Calculated properties

Ca5TeS4 (I4/mmm) was studied in derived from diffusion Monte Carlo on cohesion (with LDA's fixed nodes) and from the RPA on formation and cohesion (on r2SCAN's orbitals), where its RPA underbinding in the cohesive energy equals 0.20 eV/atom.

Within r2SCAN+rVV10, BiKP₂S₆(001) surface (P2₁) is found to have a surface energy γ of 0.3 J m⁻².

Ge₂InLa₂(110) surface (P4/mbm) was studied in r2SCAN, where its work function equals 3.2 eV.

BaN2 (C2/c) was studied in r2SCAN, where its G-modulus equals 29 GPa and its modulus of elasticity equals 75 GPa.

Ag2AsSe3 (Imm2) was studied in r2SCAN, where its atomic volume equals 26 Å^3/atom.

Y3ThFe8 (R3m) was studied in r2SCAN, where its atomic volume equals 17 Å^3/atom.

As₂BaPt₂ (P4/nmm) (double counting: fixed, bands: r2scan, kelvin: 600) was studied in r2SCAN+DMFT at 600 K with a fixed double counting, where its magnetic-ion share of the DMFT DOS at the gap edge where that share is smaller (0 if gapless or if a wide band sets the gap) equals 0.00 %.

Ba₄Ga₃Si (Pmm2) was studied in r2SCAN, where its maximum on-site magnetic moment equals 0.10 Bohr magnetons, its magnetization equals 0.00 T, its absolute spin polarisation at the Fermi level equals 0.00 % and its energy by which FM order is favored over the best competing order equals -11 meV per magnetic atom.

HoN₄Ta₂ (Cmcm) was studied in r2SCAN, where its incompressibility equals 274 GPa.

BMn₂O₄ (P2₁/c) was studied in r2SCAN+U (remark: not an altermagnet), where its spin polarisation of the current along its most favourable direction equals 0.00 %, its maximum altermagnetic spin splitting equals 0.00 eV and its average altermagnetic (AM) splitting of opposite-spin bands equals 0.000 eV.

In experiments on TlInSe2 (I4/mcm), the band gap is 1.22 eV (single crystal, 300 K, indirect). Within HSE06 with spin-orbit coupling, tetragonal TlInSe2 (I4/mcm) is found to have a computed VBM–CBM gap of 0.9 eV.

Within r2SCAN, LaNbSi (P4/nmm) is found to have a maximum on-site magnetic moment of 0.11 Bohr magnetons, a magnetization of 0.00 T, an absolute spin polarisation at the Fermi level of 0.00 % and an energy by which FM order is favored over the best competing order of -7 meV per magnetic atom.

Within r2SCAN, Li₃O₄W (P2/c) (remark: the magnetic order is undecided) is found to have a total magnetic moment per atom of 0.0 μB per atom.

D024 Pd₃Ti was studied in r2SCAN, where its total magnetic moment per atom equals 0.0 μB per atom.

HISSr (P6₃mc) was studied in HSE06, where its computed VBM–CBM gap equals 4.9 eV.

Nb3Ni3C (Fd-3m) was studied in PBEsol, where its ΔHf equals -0.4 eV/atom.